Simulation summary

At the DFT (LDA) level, substitutional Ir on the Te site in tellurium trioxide (TeO3) [#167] (1 in 8) shows a net spin magnetic moment per cell of 2.996 Bohr magnetons and a max. atomic spin moment ms of 1.218 Bohr magnetons.

At the SevenNet-l3i5+D3(BJ) (machine-learned potential) level, a neutral Ga-on-B antisite in InGaB2N4 [#121] (72-atom cell, from the pure elements) shows a defect formation energy of -0.2 eV.

According to hybrid DFT (HSE06), the (110) face of CsClF [#139] (9.0 Å film) has an ionization energy of 7.2 eV.

At the hybrid DFT (HSE06) level, a neutral O vacancy in strontium molybdenum aluminum oxide Sr2MoAlO6 [#225] (40-atom cell) shows an electronic density of states near the Fermi level (within about 0.4 eV) of 0.024 states/eV per atom, a degree of spin polarisation around EF of 98.16 %, a net spin magnetic moment per cell of 6 Bohr magnetons and a max. atomic spin moment ms of 1.311 Bohr magnetons.

According to DFT (PBEsol), the (11-20) face of Ir3RhCo4 intermetallic [#160] (4.0 Å film) has an electronic density of states near the Fermi level (within about 0.2 eV) of 1.528 states/eV per atom, a degree of spin polarisation around EF of -26.42 % and a max. atomic spin moment ms of 1.943 Bohr magnetons.

According to DFT (PBEsol), substitutional S on the N site (next to 3 Hf and 3 Zr) in Hf3ZrC3N [#8] (1 in 6) (remark: doubtful: it relaxed to a cell whose proportions differ from the given one's by over 8%) has an electronic density of states near the Fermi level (within about 0.4 eV) of 0.182 states/eV per atom.

According to DFT (PBEsol), substitutional Sn on the In site in Sr8MgIn2 intermetallic [#71] (1 in 6) has an electronic density of states near the Fermi level (within about 0.4 eV) of 0.886 states/eV per atom.

At the hybrid DFT (HSE06) level, W substituting for Sc (next to 8 Sc and 4 Y) in Y2Sc3 [I4/mmm] (1 in 15) shows an electronic density of states near the Fermi level (within about 0.4 eV) of 1.235 states/eV per atom.

According to hybrid DFT (HSE06), the (11-20) surface of TlCoBiCl6 [P312] (13.4 Å film) has an E_vac − E_CBM of 3.5 eV.

According to r2SCAN+rVV10, Mg15InCu4Ga4 intermetallic [#5] has an electronic density of states near the Fermi level (within about 0.4 eV) of 0.351 states/eV per atom.

According to DFT (PBEsol), Ca8PN4 [#216] has an a-axis lattice constant of 10.46 Å, a density ρ of 2.367 g/cm3, a mean nearest-neighbour distance of 2.445 Å and a minimum interatomic distance of 2.418 Å.

According to hybrid DFT (HSE06), a neutral Ir-on-Al antisite (next to 3 Al and 3 Ir) in Ca2Ir2Al3 intermetallic [#12] (28-atom cell, from the pure elements) (remark: doubtful: it includes the strain energy of another functional's geometry) has a defect formation energy of 1.4 eV.

According to HSE06+D3(BJ), Fe substituting for Ga in hexagonal GaTe [P63/mmc] (1 in 16) has an electronic density of states near the Fermi level (within about 0.4 eV) of 0.054 states/eV per atom, a degree of spin polarisation around EF of -70.01 %, a net spin magnetic moment per cell of 4.955 Bohr magnetons and a max. atomic spin moment ms of 3.609 Bohr magnetons.

According to DFT (PBEsol), a slab model of the (110) surface of ScPtGaAl intermetallic (about 12 Å thick (on the ordered crystal's own axes), with Lu for the outermost Sc) has an electronic density of states near the Fermi level (within about 0.2 eV) of 0.483 states/eV per atom.

At the PET-OMat-S (machine-learned potential) level, Pt3Cu [R-3m] shows a ΔEf of -0.1 eV/atom.

According to DFT (r2SCAN), substitutional P on the S site in Cd3SSeTe [#186] (1 in 6) has an energy of substitution of 2.1 eV.